Simulation summary

bare C54-TiSi2(001), reaction C4H10O3P* + H2O → BuPO3H2 + OH* at a full inhibitor layer of butylphosphonic acid (bound by BuPO3H2 → PC4H10O3* + H*; 3.8 per nm²), 1.57 nm² cell, gas at 10 Pa | transition-state theory on rev-vdW-DF2//r²SCAN+rVV10 (remark: r2SCAN+rVV10 missed its lab check on layers' densities and losses; includes a rearrangement of the surface; the loss may only thin the layer; the saddle may be that of another motion; the slab has a lower form) | log10(r<sub>net</sub> / s⁻¹) per site at 150 °C, competing reactions neglected -23.5 | log10(r<sub>net</sub> / s⁻¹) per site at 250 °C, competing reactions neglected -17.3 | log10(r<sub>net</sub> / s⁻¹) per site at 350 °C, competing reactions neglected -13.1 | log10(r<sub>net</sub> / s⁻¹) per site at 450 °C, competing reactions neglected -10.1
amorphous SiO<sub>2</sub> with 4.1 OH/nm², reaction O-[C6H15Si]* + Ru(EtCp)2 → O-Ru(EtCp)* + [C6H15Si]EtCp (Ru(EtCp)2 = bis(ethylcyclopentadienyl)ruthenium) at a full inhibitor layer of (tert-butyl)(dimethylamino)dimethylsilane (bound by SiMe2(tBu)(NMe2) + H* → SiC6H15* + C2H7N; 2.1 per nm²), surface cell area 1.45 nm², p = 10 Pa | transition-state theory on optB88-vdW//r²SCAN+rVV10 (remark: not checked against measurements; from a constrained structure, not a true saddle; one patch of a glass that a learned potential made; the slab has a lower form; with estimated vibrations) | log10 of the forward rate constant from the adsorbed state (s⁻¹) at 250 °C -48.6
bare Cu(110), reaction Ru(EtCp)2 → C14H17Ru* + H* (by C-H scission; Ru(EtCp)2 = bis(ethylcyclopentadienyl)ruthenium), 1.08 nm² cell | optB88-vdW//r²SCAN+rVV10 (remark: not checked against measurements) | energy of the adsorbed products relative to the separated reactants -1.00 eV
clean (0001) surface of ruthenium, reaction RuO4 → RuO4* (between the inhibitors) at a full inhibitor layer of butanoic acid (bound by nPrCOOH → C4H7O2* + ½ H2; 6.3 per nm²), surface cell area 1.57 nm², p = 10 Pa | transition-state theory on optB88-vdW//r²SCAN+rVV10 (remark: not checked against measurements; from a constrained structure, not a true saddle; the adsorbed precursor is ionized, so this holds only at about one per cell; the inhibitors move aside, over an unknown barrier; the top may be a constrained point on the way into the layer; with estimated vibrations) | log10 of the forward rate constant from the adsorbed state (s⁻¹) at 250 °C -13.2
clean (110) surface of tungsten, H2O adsorbed on a full inhibitor layer of ethanethiol (bound by EtSH → C2H5S* + ½ H2; 6.1 per nm²), 1.48 nm² periodic slab model | r²SCAN+rVV10 | shortest adsorbate–surface H–C distance (H of the adsorbate, C of the surface) 2.45 angstrom | net Bader charge of the adsorbed molecule -0.01 e
bare cubic TaN(100), distorted, reaction MoO2Cl2 → MoO2Cl* + Cl* at a full inhibitor layer of aniline (bound by aniline → C6H6N* + ½ H2; 3.9 per nm²), less one molecule per cell,, surface cell area 1.54 nm², p = 10 Pa | transition-state theory on optB88-vdW//r²SCAN+rVV10 (remark: not checked against measurements; from a constrained structure, not a true saddle; its electronic state is in doubt; the ideal slab's distortion is peculiar to this cell; with estimated vibrations) | Arrhenius activation energy of the reaction from the adsorbed state at 400 °C 0.72 eV | log10 of the forward rate constant from the adsorbed state (s⁻¹) at 400 °C 7.8 | log10 of the rate constant of the reverse reaction in s⁻¹ at 400 °C 2.1 | log10 of the reactive sticking coefficient at 400 °C 0.0
amorphous Si3N4 with 4.3 NH2 and 4.3 NH per nm², reaction N-H* + Ru(EtCp)2 → N-Ru(EtCp)* + EtCpH (Ru(EtCp)2 = bis(ethylcyclopentadienyl)ruthenium) at a full inhibitor layer of phenol (bound by phenol → C6H5O* + H*; 1.7 per nm²), 1.16 nm² cell | optB88-vdW//r²SCAN+rVV10 (remark: not checked against measurements; its edge-sharing tetrahedra may be unusually reactive; one patch of a glass that a learned potential made; the slab has a lower form) | apparent activation energy relative to the separated reactants 1.30 eV | barrier height measured from the adsorbed state 2.62 eV | change in transition-state energy due to the inhibitor (inhibited − uninhibited, most favorable site on each) 0.01 eV | energy of the adsorbed products relative to the separated reactants 0.49 eV | overall reaction energy, separated reactants to separated products 1.55 eV
clean TiN(100), trimethylindium adsorbed on a full inhibitor layer of aniline (bound by aniline → C6H6N* + ½ H2; 4.5 per nm²), less one molecule per cell,, surface cell area 1.78 nm², p = 10 Pa | transition-state theory on optB88-vdW//r²SCAN+rVV10 (remark: not checked against measurements; with estimated vibrations) | common logarithm of the fraction of sites occupied by the intact molecule at equilibrium at 250 °C, disregarding reactions -4.2